{"compound": "B4 MgO", "system": "neutral native oxygen interstitial, 36-atom cell, Mg-rich", "method": "MACE-MPA-0 (machine-learned potential)", "formation energy [eV]": 6.63}
{"compound": "CrPS4", "space_group": "C2/m, no. 12", "system": "nanosheet, 1 layer", "method": "rev-vdW-DF2", "electron affinity [eV]": 5.19}
{"compound": "(11-20)-oriented Al2In3PAs4 surface", "space_group": "R3m, no. 160", "system": "4.2 Å film", "method": "GGA-PBEsol", "ionization energy [eV]": 5.34}
{"compound": "chromium iron oxide CrFeO3", "space_group": "R-3, no. 148", "system": "titanium at the chromium position, 1 in 8", "method": "GGA-PBEsol", "lattice constant a [Å]": 4.956, "lattice constant c [Å]": 13.62, "mean distance from the doped site to its 6 nearest neighbours [Å]": 1.970, "change in volume per atom [%]": 0.629}
{"compound": "(001)-oriented B20 CoSi surface", "system": "4.4 Å film", "method": "GGA-PBE", "work function [eV]": 4.63, "experimental value": "CoSi (P213): work function = 4.87 eV (polycrystal)"}
{"compound": "Ga8Te3Se4S", "space_group": "P3m1, no. 156", "system": "zinc at the gallium position (site 3 of 8), 1 in 24", "method": "PBE+D3(BJ)", "theoretical widest gap near the Fermi level [eV]": 0.336, "theoretical gap between filled and empty levels [eV]": 0.000}
{"compound": "L10 NiFe", "space_group": "P4/mmm", "system": "(101) surface, 8.1 Å film", "method": "RPBE", "remark": "doubtful: it includes the strain energy of another functional's geometry", "surface energy [J/m²]": 2.14}
{"compound": "GaBP2", "space_group": "R3m", "system": "(11-20) surface, 7.1 Å film", "method": "HSE06@PBE", "theoretical smallest direct gap [eV]": 1.844}
{"compound": "MgZnCl4", "space_group": "C2/m", "system": "In substituting for Mg, under +1.6% of biaxial strain in the (100) plane ({0001} on the underlying hexagonal axes), 1 in 6", "method": "MACE-MPA-0+D3(BJ) (machine-learned potential)", "substitution energy [eV]": 2.92}
{"compound": "α-SnO", "space_group": "P4/nmm", "method": "PBEsol+D3(BJ)", "density of states within about 0.2 eV of the Fermi level [states/eV per atom]": 0.039}
{"compound": "Cd2AsCl", "space_group": "R3m", "system": "(11-20) surface, 6.6 Å film", "method": "GGA-PBEsol", "mean distance to the nearest neighbour [Å]": 2.527, "distance between the film's outermost nuclei [Å]": 5.087, "shortest distance between two atoms [Å]": 2.479}
{"compound": "SnZnPAs", "space_group": "Pmm2, no. 25", "system": "cadmium at the zinc position, 1 in 8", "method": "PET-MAD-S 1.6 (machine-learned potential)", "substitution energy [eV]": 0.43}